DFT results

- CaF2 (Fm-3m), Na on Ca's site next to Y on Ca's site, charge 0: r2SCAN meta-GGA (remark: such values missed their lab check, which had only other elements) initial-state F 1s core-level binding-energy shift relative to the perfect crystal, averaged over 2 atoms 1.4 Å from the defect center 0.23 eV, initial-state F 1s core-level binding energy shift relative to the pristine crystal, averaged over 4 atoms at 3.0 Å from the defect center (lower value of 2 inequivalent site types at that distance) -0.46 eV, average initial-state F 1s core-level shift (CLS, binding-energy scale) from pristine bulk for 4 atoms in the shell 3.0 Å from the defect center, higher in value of the shell's 2 environments 0.53 eV, initial-state F 1s core-level binding energy shift relative to the pristine crystal, averaged over 2 atoms at 4.1 Å from the defect center (lower value of 2 inequivalent site types at that distance) -0.52 eV, average initial-state F 1s core-level shift (CLS, binding-energy scale) from pristine bulk for 2 atoms in the shell 4.1 Å from the defect center, higher in value of the shell's 2 environments 0.55 eV